Simulation summary

Calculations on an O atom (bonded to 1 In, 1 Ga and 1 Zn; 3.46 Å from the defect) at interstitial H (charge -1; as H on metal; nearest metals In at 1.8 Å, In at 1.9 Å, Zn at 2.6 Å, Ga at 2.8 Å and In at 3.4 Å) in amorphous InGaZnO4 of low density (5.24 g/cm³) with LAK on r2SCAN geometries (remark: such values missed their lab check; a learned potential made the glass; usually not the lowest form at this charge; includes a lasting rearrangement of the glass) yield a ¹⁷O quadrupolar coupling constant C_Q of 4.66 MHz.
With HISS, we obtain for the Ru interstitial (Ru$_{\mathrm{i}}$) in m-hafnia (total magnetic moment 2 μB for q = +2 and 1 μB for q = +1) (remark: the spin is unsure; such barriers missed their lab check, and real ones can be far lower) a classical electron-capture energy barrier from the crossing of the configuration-coordinate curves, initial charge +2 of 1.56 eV and an activation barrier for capture of an electron at charge +2, Marcus model of 1.44 eV.
With HSE06//r2SCAN+rVV10, we obtain for the reaction HCl(g) → HCl(surface, split or whole) on structurally rearranged OH-functionalized amorphous SiO$_{2}$ that has adsorbed 0.7 HCl molecules per square nanometer (A = 1.45 nm² per surface cell) (remark: not checked against measurements; one patch of a glass that a learned potential made) a cumulative average reaction energy up to this coverage, starting from zero of -0.34 eV.
With transition-state theory on rev-vdW-DF2//r2SCAN+rVV10, we obtain for the reaction [C6H4N3]* + HfCl4 → Cl* + [C6H4N3]HfCl3 at a full inhibitor layer of benzotriazole (bound by benzotriazole + NH2* → C6H4N3* + NH3; 3.4 per nm²) on a-Si$_{3}$N$_{4}$ with 4.3 NH$_{2}$/nm² and 4.3 NH/nm² (1.16 nm² slab cell, gas phase at 10 Pa) (remark: not checked against measurements; its edge-sharing tetrahedra may be unusually reactive; one patch of a glass that a learned potential made; the slab has a lower form; with estimated vibrations) an Arrhenius E$_{a}$ of the reaction from the adsorbed state at 250 °C of 1.82 eV, a log10[k(250 °C)/s⁻¹] for the adsorbed precursor state reacting of -6.8, a log10 of the back-reaction rate constant in s⁻¹ at 250 °C of -0.8 and a log10 of the reaction probability per impingement at T = 250 °C of -19.4.
Calculations on an unsupported 8-cation-layer ZrO$_{2}$ (111) slab cleaved from the monoclinic P21/c phase (double-sided H$_{2}$O adsorption, 4 per side per 49 Å² cell) with r2SCAN+rVV10 (remark: not checked against measurements) yield a surface stress f$_{xx}$ (x along the 7.33 Å cell edge, tensile > 0) of 1.25 N/m, a surface stress component perpendicular to the 7.33 Å axis (positive in tension) of -0.59 N/m and an unsigned shear surface stress along the cell's 7.33 Å side of 0.38 N/m.
With r2SCAN+rVV10, we obtain for the reaction O-H* + Ru(C6H6)(chd) → O-Ru(chd)(C6H6·H)* (Ru(C6H6)(chd) = (benzene)(1,3-cyclohexadiene)ruthenium) on Cu2O(100) with 5.6 bridging OH per nm² (a model of copper's native oxide) (1.43 nm² cell) a d$_{TS}$(H–C) of the bond formed in the reaction of 1.33 Å, a d$_{TS}$(Ru–O) of the bond formed in the reaction of 2.20 Å, an O–H separation at the saddle point for the bond that breaks of 1.32 Å and a lower bound on ν$_{imag}$ of the transition state of 1172 cm^-1.
With harmonic transition-state theory on optB88-vdW//rev-vdW-DF2, we obtain for the elementary step CH$_{3}$OH* → CH$_{2}$OH* + H* over Ru(0001) in the presence of 1.3 adsorbed PhEt molecules per nm² (1.59 nm² cell, PhEt: ethylbenzene) (remark: the same calculation in rev-vdW-DF2 missed its lab check on clean surfaces' barriers; any barrier to entering the layer is left out) a log10(s$_{r}$) at 300 °C, with s$_{r}$ the reactive sticking coefficient without blocking by the layer of -4.9.
Calculations on an O atom (bonded to 1 In and 2 Ga; 2.10 Å from the defect) at an O vacancy holding two H (charge +2; as one H on metal and a hydroxyl; the missing O was bonded to 3 In; nearest metals In at 2.1 Å, In at 2.5 Å, Zn at 2.8 Å, In at 2.9 Å and Zn at 3.4 Å) in amorphous indium gallium zinc oxide with an atomic ratio of In:Ga:Zn = 4:2:3 with HSE06 on r2SCAN geometries (remark: such values missed their lab check; a learned potential made the glass) yield a ¹⁷O quadrupolar coupling constant C_Q of 4.27 MHz.
Calculations on a C atom (bonded to 2 H, C and Zn, and to Mo of the surface) of intact adsorbed ZnEt2 on bare Mo(110) (coverage 0.89 per nm²) with r2SCAN ΔSCF on r2SCAN+rVV10 geometries (remark: its lab check passed, but had no case like this; at best metastable, as a reacted form is lower) yield a BE(C 1s) relative to the Fermi edge with single-line experimental calibration of 283.78 eV.
With r2SCAN+rVV10, we obtain for trimethyl(pyrrolidino)silane adsorbed on Si(100)-(2×1), with one OH and one H on each dimer, and every OH on the same side of the row (undissociated, 0.85 molecules/nm²) (remark: not checked against measurements) an adsorption energy (negative if bound) of -0.89 eV.
With ωB97M-V//r2SCAN+rVV10, we obtain for the reaction N-H* + AlEt3 → N-AlEt2* + C2H6 (first ligand exchange) on AlN(10-10) with NH$_{2}$ on every surface Al and H on every surface N, one per atom (lateral cell area of 0.93 nm²) (remark: r2SCAN+rVV10 missed its lab check on barriers) a forward reaction barrier from the adsorbed state of 1.20 eV, an apparent barrier referenced to separated reactants of -0.46 eV and a ΔE‡_rev (adsorbed products) of 2.20 eV.
Calculations on a vacancy of O next to a vacancy of O in beta-Ga2O3 in C2/m (on the O site with 3 Ga neighbours at a mean 1.87 Å and the O site with 3 Ga neighbours at a mean 1.87 Å, net spin 1 μB at charge +1 and 0 μB at charge 0, in a metastable form at charge +1) with HISS (remark: one charge is never the lowest (negative U); the host also self-traps holes; such values missed their lab check) yield a classical (Franck-Condon) emission energy for radiative hole capture at charge 0 of 1.21 eV and a vertical optical transition energy for hole ionization at q = +1 of 4.19 eV.
With PBEsol ΔSCF on r2SCAN+rVV10 geometries, we obtain for a surface Al atom (bonded to 6 Ni and 4 Al, and to Cl of the adsorbate; level with the adsorbate-free surface's top heavy atom) beside adsorbed atomic Cl on clean NiAl(110) surface (surface coverage 1.08 nm⁻²) (remark: its lab check passed, but had no case like this; its calibration, in a metal, may not carry over) a BE(Al 2p3/2) relative to the Fermi edge with single-line experimental calibration of 72.89 eV.
Calculations on Ir$_{2}$BaP$_{2}$ in I4/mmm (geometry optimized at the r²SCAN level) with LAK yield a Fermi velocity averaged over the Fermi surface of 5.69 ×10⁵ m/s.
Calculations on the H–Si complex (H$_{\mathrm{i}}$–Si$_{\mathrm{Ga}}$) in CuAu-I ordered GaInAs$_{2}$ in P-4m2 (mostly random alloy modeled as a (001) monolayer superlattice of In and Ga, 0 charge state, Cs point symmetry) with HSE06 at r2SCAN's lattice yield a defect bond length d_Si-H from a single-k-point calculation in the 64-site supercell of 1.518 Å.
With r2SCAN+rVV10, we obtain for Br on S's site in free-standing monolayer 2H-WS2 (remark: a further charge may be stable) a preferred charge state when the Fermi level lies at the middle of the band gap of 1 e.
Calculations on the reaction SiCl3OH* → SiCl2OH* + Cl* on Si-terminated tetragonal WSi2(112) with harmonic transition-state theory on RPBE//rev-vdW-DF2 (remark: the reactant is unbound in this method, so this means little) yield a 200 °C forward rate constant, log10(k/s⁻¹) of 3.6, a 300 °C forward rate constant, log10(k/s⁻¹) of 5.1 and a 400 °C forward rate constant, log10(k/s⁻¹) of 6.1.
Calculations on a Zn atom (bonded to 5 O at 1.97 to 2.13 Å) in amorphous indium gallium zinc oxide with an atomic ratio of In:Ga:Zn = 3:1:1 (melt-quench model no. 2, without defects) with HSE06 on r2SCAN geometries (remark: such values missed their lab check; a learned potential made the glass) yield a ⁶⁷Zn quadrupole coupling C_Q (eQV_zz/h) of 22.2 MHz.
With r2SCAN ΔSCF, we obtain for a Zn atom (neighbours O at 1.98, 1.98, 2.00 and 2.04 Å; nearest metal Zn at 2.85 Å) in amorphous In-Zn oxide (In:Zn = 1:1) (defect-free, quenched sample 3) (remark: not checked against measurements; a learned potential made the glass) a Zn 2p core-level binding energy shift relative to the Zn average in the defect-free film of -0.03 eV.
Calculations on polar orthorhombic (Pca21) Hf$_{0.5}$Zr$_{0.5}$O$_{2}$ with Mg on 3.12% of the cation sites and compensating vacancies on 1.56% of the O sites (single-domain (001) epitaxial film at +3% in-plane biaxial strain, single Zr$_{16}$Hf$_{15}$MgO$_{63}$ SQS, 1 ∥ long axis, 3 ∥ polarization defined relative to the fluorite phase) with r2SCAN+rVV10 (remark: not checked against measurements) yield an e33 of -2.36 C m⁻², an e31 of -3.82 C m⁻², an e32 of -2.27 C m⁻², an e15 of -0.71 C m⁻² and an e24 of 0.34 C m⁻².
With LAK, we obtain for IrLuSi in Pnma (r2SCAN-relaxed structure, b < a < c) a G/A (ballistic) across (111) of 0.240 ×10¹⁵ S/m².
Calculations on polar orthorhombic (Pca21) ZrO$_{2}$ with Mg on 3.12% of the cation sites and compensating vacancies on 1.56% of the O sites ((111) thin film, in-plane biaxial strain 0%, one Zr$_{31}$MgO$_{63}$ quasirandom supercell, homogeneous ferroelectric switching along the Pbcm path in which O²⁻ penetrates the cation planes) with r2SCAN+rVV10 yield a mean anion–cation relative displacement of 0.707 Å and a Z* of an anion averaged over its travel of -2.00 e.
Calculations on gaseous MoO2 (name: molybdenum dioxide) with B2GP-PLYP-D3(BJ)//ωB97X-D3(BJ) (remark: not checked against measurements; spin-contaminated) yield a first vertical ionization energy of 9.39 eV.
Calculations on H$_{2}$S adsorbate on a fluorinated α-Al$_{2}$O$_{3}$(0001) slab, 15.3 bridging F atoms/nm² (undissociated, 0.73 molecules/nm²) with r2SCAN+rVV10 (remark: not checked against measurements) yield an adsorption energy (negative if bound) of -0.15 eV.
Calculations on Ba$_{2}$ZrO$_{4}$ (Ruddlesden-Popper) ((001) film, 0% epitaxial strain, I4/mmm structure) with r2SCAN+rVV10 (remark: not checked against measurements; functionals give different space groups) yield an average distance from Ba to its bonded neighbors of 2.865 Å, a shortest bond distance involving barium of 2.619 Å, a Ba effective coordination number of 8.6, a maximum atomic displacement of Ba relative to its ideal position of 0.07 Å, an average distance from Zr to its bonded neighbors of 2.099 Å and a shortest bond distance involving zirconium of 2.091 Å.
With r²SCAN, we obtain for C on Ga's site in zinc-blende GaAs in F-43m (charge +1) a C off-site displacement Δr of 0.00 Å.
Calculations on the gas-phase dissociative ionization e⁻ + Hf(NH2)2(NMe2) → Hf(NH2)2⁺ + NMe2 + 2 e⁻ with ωB97M-V//ωB97X-D3(BJ) (remark: not checked against measurements) yield a minimum energy thermochemically required for the reaction at 0 K of 10.06 eV.
With scalar-relativistic r2SCAN, we obtain for a single gas-phase pair of neutral He and Rh atoms (lowest-energy electronic state found) a HOMO energy at 1.3 Å of -4.43 eV, a HOMO energy at 1.4 Å of -4.24 eV, a HOMO energy at 1.5 Å of -4.08 eV, a HOMO energy at 1.6 Å of -3.98 eV, a HOMO energy at 1.8 Å of -3.96 eV and a HOMO energy at 2 Å of -4.48 eV.
Calculations on rhodium metal in Fm-3m (uniaxial tension along [111] superimposed on a constant hydrostatic tensile stress of 2 GPa, other stress components relaxed, stress and strain relative to the hydrostatic state) with r²SCAN (remark: run without spin, though a magnetic state lies lower at the highest stress; past the first instability in r2SCAN) yield an effective elastic modulus of the slowest sound wave at tensile strain ε = 10% of 47.4 GPa and an effective elastic modulus of the slowest sound wave at tensile strain ε = 17.5% of 2.8 GPa.
With r²SCAN, we obtain for the N_O defect in a-In-Ga-Zn-O with a cation ratio of In:Ga:Zn = 10:1:1 (O site originally coordinated by Ga (1.83 Å), Zn (1.94 Å) and In (2.13 Å), E$_{F}$ at the CBM, referenced to ½N$_{2}$ and ½O$_{2}$) (remark: a learned potential made the glass; not checked against measurements, and a related check on crystals missed; a single hole may be bound too weakly; one site in one model; may include the glass's own relaxation) a ΔE$_{f}$ (charge 0) of 4.59 eV.
With PBEsol ΔSCF on HSE06 geometries, we obtain for a Si atom (bonded to 1 H at 1.49 Å and 3 C at 1.85 to 1.88 Å; bonded to the added H; 0.9 Å into the 4H-SiC from the interface at the Si face (0001) of 4H-SiC) at interstitial H (charge -1; 0.6 Å into the amorphous SiO2 from the interface at the Si face (0001) of 4H-SiC) in a stack of SiO$_{2}$ on the (0001) and (000-1) surfaces of 4H-SiC (remark: atoms' shifts narrowly missed their lab check; one small model of the interface; the frozen core made Si's shifts 12% too large in test molecules) a Si 2p chemical shift relative to the same atom in the absence of the defect of -0.70 eV, a contribution of initial-state effects to the silicon 2p XPS shift compared with the same atom without the defect of -0.90 eV and a Si 2p ΔBE, final-state part (with defect minus without, same atom) of 0.20 eV.
With optB88-vdW//rev-vdW-DF2, we obtain for the reaction C2H6* → C2H5* + H* on Al-terminated θ-CuAl2(001) (remark: the same calculation in rev-vdW-DF2 missed its lab check) an activation energy (E$_{a}$) relative to the adsorbed reactant state of 1.42 eV and a transition-state energy referenced to the vapor-phase reactant of 1.17 eV.